Simulation summary

the H-elimination step cyclo[C(CH2CH3)CH2CH2CH2CHCH]* → cyclo[C(CH2CH3)CH2CH2CHCHCH]* + H* on an Mo(321) slab was studied in harmonic transition-state theory on RPBE//rev-vdW-DF2, where its log10 kf(200 °C) in s⁻¹ equals 4.3, its log10 kf(300 °C) in s⁻¹ equals 5.8, its log10 kf(400 °C) in s⁻¹ equals 6.9 and its log10 of the reverse rate constant in s⁻¹ at 300 °C, per site at unit coverages equals 3.4.

Within harmonic transition-state theory on rev-vdW-DF2, the surface step CH2CH* + O* → CH2C* + OH* on the (211) face of iridium (remark: this method missed its lab check on barriers) is found to have a log10 k_fwd (s⁻¹ per site, unit coverages) at 200 °C of -3.2, a log10 k_fwd (s⁻¹ per site, unit coverages) at 300 °C of -0.4, a log10 k_fwd (s⁻¹ per site, unit coverages) at 400 °C of 1.5 and a log10 of the reverse rate constant in s⁻¹ at 300 °C, per site at unit coverages of 0.6.

the reaction Ru(EtCp)* → Ru* + (EtCp)* on Ru(0001) was studied in harmonic transition-state theory on RPBE//rev-vdW-DF2 (remark: DFT didn't follow the whole path), where its log10 kf(200 °C) in s⁻¹ equals -4.7, its log10 kf(300 °C) in s⁻¹ equals -1.9, its log10 kf(400 °C) in s⁻¹ equals 0.2 and its log10 of the reverse rate constant in s⁻¹ at 300 °C, per site at unit coverages equals 5.3.

CCHCHC(O)CHC* → CCHCHCCHC* + O* on Rh(111) was studied in harmonic transition-state theory on optB88-vdW//rev-vdW-DF2 (remark: the same calculation in rev-vdW-DF2 missed its lab check on barriers), where its log10 kf(200 °C) in s⁻¹ equals 4.8, its log10 kf(300 °C) in s⁻¹ equals 6.2, its log10 kf(400 °C) in s⁻¹ equals 7.3 and its log10 of the reverse rate constant in s⁻¹ at 300 °C, per site at unit coverages equals 3.2.

Within harmonic transition-state theory on optB88-vdW//rev-vdW-DF2, the reaction Ti(CH3)Cl3* + H* → TiCl3* + CH4* on Al-terminated γ-TiAl(110) (remark: the same calculation in rev-vdW-DF2 missed its lab check on barriers; a much lower path may exist) is found to have a log10 k_fwd (s⁻¹ per site, unit coverages) at 200 °C of -1.9, a log10 k_fwd (s⁻¹ per site, unit coverages) at 300 °C of 0.9, a log10 k_fwd (s⁻¹ per site, unit coverages) at 400 °C of 2.8 and a log10 of the reverse rate constant in s⁻¹ at 300 °C, per site at unit coverages of 0.3.

the reaction Ti(C2H5)Br3* → TiBr3* + C2H5* on Al-terminated Al3Ti(110) was studied in harmonic transition-state theory on RPBE//rev-vdW-DF2, where its log10 kf(200 °C) in s⁻¹ equals 9.3, its log10 kf(300 °C) in s⁻¹ equals 10.1 and its log10 kf(400 °C) in s⁻¹ equals 10.6.

Within harmonic transition-state theory on RPBE//rev-vdW-DF2, SiH2OC(CH3)(CHC(CH3)(O))* → acac* + SiH2* on the Ru/Si-terminated (110) surface of CsCl-type RuSi (acac: acetylacetonate) is found to have a log10 kf(200 °C) in s⁻¹ of 3.2, a log10 kf(300 °C) in s⁻¹ of 5.1, a log10 kf(400 °C) in s⁻¹ of 6.4 and a log10 of the reverse rate constant in s⁻¹ at 300 °C, per site at unit coverages of 7.2.

the elementary step SiHF* + * → SiF* + H* on Mo3Si(110) with Si termination was studied in harmonic transition-state theory on RPBE//rev-vdW-DF2, where its log10 kf(200 °C) in s⁻¹ equals 9.8, its log10 kf(300 °C) in s⁻¹ equals 10.4 and its log10 kf(400 °C) in s⁻¹ equals 10.8.

Within harmonic transition-state theory on r2SCAN+rVV10//rev-vdW-DF2, the surface reaction MoOCl4(a) → MoCl4(a) + O(a) on the Si termination of hexagonal MoSi2(10-11) (remark: the same calculation in rev-vdW-DF2 missed its lab check on barriers; it probably has a faster way to split; only an estimate, as no saddle converged; further bonds break past the saddle) is found to have a log10 kf(200 °C) in s⁻¹ of 4.5, a log10 kf(300 °C) in s⁻¹ of 6.0, a log10 kf(400 °C) in s⁻¹ of 7.1 and a log10 of the reactive sticking probability at 300 °C of 0.0.

the elementary step Mo(NH3)(OH)* → Mo(NH2)(OH)* + H* on β-Mo2N(001) (Mo/N termination) was studied in harmonic transition-state theory on rev-vdW-DF2 (remark: this method missed its lab check on barriers), where its log10 kf(200 °C) in s⁻¹ equals 8.0, its log10 kf(300 °C) in s⁻¹ equals 8.8 and its log10 kf(400 °C) in s⁻¹ equals 9.3.

the reaction Al(N(CH3)2)I2* → AlI2* + N(CH3)2* on Al/Sc-terminated Al3Sc(111) was studied in harmonic transition-state theory on optB88-vdW//rev-vdW-DF2 (remark: the same calculation in rev-vdW-DF2 missed its lab check on barriers), where its log10 kf(200 °C) in s⁻¹ equals 4.4, its log10 kf(300 °C) in s⁻¹ equals 6.1, its log10 kf(400 °C) in s⁻¹ equals 7.2, its log10 of the reverse rate constant in s⁻¹ at 300 °C, per site at unit coverages equals 9.8 and its log10 of the reactive sticking probability at 300 °C equals 0.0.

Within harmonic transition-state theory on optB88-vdW//rev-vdW-DF2, the reaction CH3N(CH3)CH2C(CH3)(O)O* → CH3N(CH2)CH2C(CH3)(O)O* + H* on Cu(111) (remark: the same calculation in rev-vdW-DF2 missed its lab check on barriers) is found to have a log10 kf(200 °C) in s⁻¹ of 5.1, a log10 kf(300 °C) in s⁻¹ of 6.6, a log10 kf(400 °C) in s⁻¹ of 7.7 and a log10 of the reverse rate constant in s⁻¹ at 300 °C, per site at unit coverages of 11.0.

the reaction chain-C6* → 2 CCC* on Al/Rh-terminated RhAl(110) (chain-C6: a chain of bare carbon atoms) was studied in harmonic transition-state theory on r2SCAN+rVV10//rev-vdW-DF2 (remark: the same calculation in rev-vdW-DF2 missed its lab check on barriers; a much lower path may exist), where its log10 kf(200 °C) in s⁻¹ equals -10.4, its log10 kf(300 °C) in s⁻¹ equals -6.5, its log10 kf(400 °C) in s⁻¹ equals -3.8 and its log10 of the reverse rate constant in s⁻¹ at 300 °C, per site at unit coverages equals 9.3.

Within harmonic transition-state theory on r2SCAN+rVV10//rev-vdW-DF2, loss of one Br atom from adsorbed SiBr3N(CH3)2 to the surface, forming SiBr2N(CH3)2* and Br*, on Si-terminated TiSi2 (C54) (111) (remark: the same calculation in rev-vdW-DF2 missed its lab check on barriers) is found to have a log10 kf(200 °C) in s⁻¹ of 6.1, a log10 kf(300 °C) in s⁻¹ of 7.3, a log10 kf(400 °C) in s⁻¹ of 8.1, a log10 of the reverse rate constant in s⁻¹ at 300 °C, per site at unit coverages of -1.5 and a log10 of the reactive sticking probability at 300 °C of -5.0.

Within harmonic transition-state theory on r2SCAN+rVV10//rev-vdW-DF2, the elementary step RuCl2(CO)3* + * → RuCl(CO)3* + Cl* on RuAl(100) with Al termination (remark: the same calculation in rev-vdW-DF2 missed its lab check on barriers; it probably has a faster way to split; no saddle, as the path falls straight to the products) is found to have a log10 kf(200 °C) in s⁻¹ of 9.9, a log10 kf(300 °C) in s⁻¹ of 10.4, a log10 kf(400 °C) in s⁻¹ of 10.7, a log10 of the reverse rate constant in s⁻¹ at 300 °C, per site at unit coverages of 4.4 and a log10 of the reactive sticking probability at 300 °C of 0.0.

Within harmonic transition-state theory on rev-vdW-DF2, the reaction Ti(NH2)Br* → Ti(HBr)(NH)* on N/Ti-terminated TiN(100) (remark: this method missed its lab check on barriers) is found to have a log10 kf(200 °C) in s⁻¹ of -17.4, a log10 kf(300 °C) in s⁻¹ of -11.7, a log10 kf(400 °C) in s⁻¹ of -7.7 and a base-10 logarithm of the reverse reaction rate constant in s⁻¹ at 300 °C of 11.5.